DFT results

MgNiO4Pd in Imma, No. 74, Pt_Pd defect, on 1 of 4 sublattice sites by LDA -> DOS within ~0.4 eV of EF 0.365 states/eV per atom, spin polarisation of the electronic states near the Fermi level 27.98 %, net μ_spin per cell 7.437 μB, largest single-site spin moment (m_max) 1.389 μB
Rh5Sr2Zn5 in Pmmm, No. 47, Ca_Sr defect (next to 12 Rh and 6 Zn), on 1 of 4 sublattice sites by AM05 -> DOS within ~0.4 eV of EF 0.630 states/eV per atom
Ba3In7Mg2 in C2/m, No. 12, neutral V_Mg defect, calculated in a cell of 36 atoms by HSE06 -> DOS within ~0.4 eV of EF 0.409 states/eV per atom
Ti2InN in P63/mmc by HSE06 -> DOS within ~0.4 eV of EF 0.352 states/eV per atom
HfMn in Fd-3m, No. 227, Ta_Hf defect, on 1 of 12 sublattice sites by PBEsol -> DOS within ~0.4 eV of EF 1.218 states/eV per atom, spin polarisation of the electronic states near the Fermi level -0.07 %, net μ_spin per cell 0.132 μB
Fe4CoAl2 in R-3m, Hg substituting for Al, 1 in 8 by r²SCAN -> DOS within ~0.4 eV of EF 0.627 states/eV per atom, spin polarisation of the electronic states near the Fermi level -38.89 %, net μ_spin per cell 41.68 μB, largest single-site spin moment (m_max) 2.647 μB
IrSb2Sc6 in P31m, No. 157, neutral V_Sb defect, calculated in a cell of 27 atoms by rev-vdW-DF2 -> DOS within ~0.4 eV of EF 1.161 states/eV per atom
HfNi6Zn in P-6m2 by PBEsol -> DOS within ~0.4 eV of EF 1.079 states/eV per atom, spin polarisation of the electronic states near the Fermi level -7.06 %, GH 63.13 GPa, Hill-averaged Young's modulus 170.9 GPa, elastic stiffness coefficient c11 276.2 GPa, elastic stiffness coefficient c12 164.2 GPa
Mn2NbZr in Fm-3m, No. 225 by r²SCAN -> DOS within ~0.4 eV of EF 0.726 states/eV per atom, spin polarisation of the electronic states near the Fermi level -51.36 %, largest single-site spin moment (m_max) 0.659 μB
GaMg14Sn in P4/mmm, No. 123, neutral Ga_Mg defect (site 4 of 5), calculated in a cell of 32 atoms by LAK -> DOS within ~0.4 eV of EF 0.384 states/eV per atom
Ge3OZr5 in P63/mcm, No. 193, neutral V_O defect, calculated in a cell of 36 atoms by r2SCAN+D3(BJ)-ATM -> DOS within ~0.4 eV of EF 0.420 states/eV per atom
AlGaPt2Zr2 in P-6m2, No. 187 by TM -> DOS within ~0.4 eV of EF 0.669 states/eV per atom
Cr2HgSe4 in I41/amd, No. 141, Ag_Hg defect, on 1 of 4 sublattice sites by r²SCAN -> DOS within ~0.4 eV of EF 0.226 states/eV per atom, spin polarisation of the electronic states near the Fermi level 52.49 %, net μ_spin per cell 23.16 μB, largest single-site spin moment (m_max) 3.069 μB
AuLa5Pd2 in I4/mcm, No. 140, neutral V_La defect (14-fold site), calculated in a cell of 32 atoms by PBEsol -> DOS within ~0.4 eV of EF 1.155 states/eV per atom
Ag4Au5Zn4 in P-1, No. 2, neutral Ag_Au defect (next to 3 Ag, 4 Au and 5 Zn), calculated in a cell of 26 atoms by PBEsol (remark: doubtful) -> DOS within ~0.4 eV of EF 0.302 states/eV per atom
TiTa2Nb6 in C2/m by PBEsol -> DOS within ~0.4 eV of EF 1.376 states/eV per atom
CLa4Se3 in P2/c, No. 13 by vdW-DF3-opt2 -> DOS within ~0.4 eV of EF 0.422 states/eV per atom
HfScTi4Zr2 in Amm2, No. 38 by r²SCAN -> DOS within ~0.4 eV of EF 1.016 states/eV per atom, excess enthalpy over a mechanical mixture of Amm2 ScHfZr6 and Amm2 ScHfTi6 12.87 meV per atom
BaRh4Si4 in I4/m, No. 87, As_Si defect, on 1 of 12 sublattice sites by HSE06 -> DOS within ~0.4 eV of EF 0.252 states/eV per atom
Mg2AuIn in P4/mmm, neutral B interstitial, 32-atom cell by r²SCAN -> DOS within ~0.4 eV of EF 0.318 states/eV per atom
Ag8Sn3 in C2/m by HSE06 -> DOS within ~0.4 eV of EF 0.262 states/eV per atom
Mo3Zn in Pm-3n, No. 223, vanadium dopant on a Mo site, on 1 of 24 sublattice sites by HISS -> DOS within ~0.4 eV of EF 0.511 states/eV per atom
Rh7W in Fm-3m, No. 225, neutral Rh_W defect, calculated in a cell of 32 atoms by PBEsol -> DOS within ~0.4 eV of EF 1.181 states/eV per atom
La5In3O in Fmmm by HISS (remark: doubtful: the average over energy may be far from the value at the Fermi level itself, and can even change the other way) -> DOS within ~0.4 eV of EF 0.574 states/eV per atom